Simulation summary

Positive charge carriers (holes) in InAlS$_3$ [Cmc2$_1$, no. 36] was studied in r2SCAN + spin-orbit coupling, where its Seebeck coefficient at 900 K and a carrier concentration of 1e+18 cm⁻³ equals 811 μV K⁻¹, its Seebeck coefficient at 900 K and a carrier concentration of 1e+19 cm⁻³ equals 612 μV K⁻¹, its Seebeck coefficient at 900 K and a carrier concentration of 1e+20 cm⁻³ equals 415 μV K⁻¹ and its Seebeck coefficient at 900 K and a carrier concentration of 1e+21 cm⁻³ equals 222 μV K⁻¹.